Simulation summary

NpCuPO [P4/nmm] by r2SCAN → real part of the relative permittivity at 633 nm 2.5, imaginary part of the relative permittivity at 633 nm 14
ScZrRhZn [F$\bar{4}$3m] by r2SCAN → reflectance trough wavelength 580 nm, reflectivity at the dip wavelength 36 %
ScCo$_2$ZnGe$_2$ [P$\bar{3}$m1] by r2SCAN → principal component of the electric field gradient at the scandium site -0.21 ×10²¹ V/m², electric field gradient asymmetry η at the scandium nucleus 0.79, Sc quadrupolar coupling constant C$_Q$ (absolute value) 1.12 MHz, max. NQR freq. (Sc) 0.224 MHz, principal component of the electric field gradient at the cobalt site 2.68 ×10²¹ V/m², electric field gradient asymmetry η at the cobalt nucleus 0.02
CaAg3Ge2 [Immm] by r2SCAN → small-sphere absorption in water over the 400–700 nm range 17 μm²/μm³, small-sphere absorption in water over the 700–1350 nm range 9.3 μm²/μm³
Y$_2$NiAs [Amm2] by r2SCAN → n(Y 4d) per atom summed over filled states 2.1, centroid of the occupied Y 4d PDOS (E$_F$ = 0) -2.40 eV, n(Ni 3d) per atom summed over filled states 8.9, centroid of the occupied Ni 3d PDOS (E$_F$ = 0) -1.88 eV, n(As 4s) per atom summed over filled states 1.5, centroid of the occupied As 4s PDOS (E$_F$ = 0) -11.62 eV
Cr3SBr7 [P3m1] by r²SCAN+U+rVV10 shifted to the HSE06 gap → static index of refraction (electronic only) 2.28, ε$_∞$ 5.18, refractive index at 589 nm 2.46, optical birefringence (λ → ∞) 0.132, Δn(589 nm) 0.178, direct optical absorption onset E$_{onset}$ at 1 μm⁻¹ 2.78 eV
C$_9$H$_{14}$O$_5$ [P2$_1$] by r²SCAN+rVV10 → mean atomic volume 8.3 A^3/atom
LaY2Al6 [P6/mmm] by r2SCAN → principal component of the electric field gradient at the aluminum site 1.89 ×10²¹ V/m², electric field gradient asymmetry η at the aluminum nucleus 0.46, Al quadrupolar coupling constant C$_Q$ (absolute value) 6.70 MHz, max. NQR freq. (Al) 1.93 MHz
K2MnUTe4 [P2/m] by r²SCAN+rVV10 → Mn spin moment magnitude (with SOC) 4.52 μ_B, U spin moment magnitude (with SOC) 2.14 μ_B, net spin moment with SOC 6.92 μB per formula unit
Cs2ThIBr5 [I4mm] by r²SCAN+rVV10 → mean atomic volume 39.9 A^3/atom
TiPtZn [P-3m1] by r2SCAN → elastic constant C$_{11}$ 263 GPa, elastic constant C$_{12}$ 152 GPa, elastic constant C$_{13}$ 101 GPa, elastic constant C$_{33}$ 258 GPa, elastic constant C$_{44}$ 3.2 GPa, elastic constant C$_{14}$ 15.3 GPa
Ca$_3$Ag$_2$Ga [P4/mmm] by r2SCAN → compression modulus 41 GPa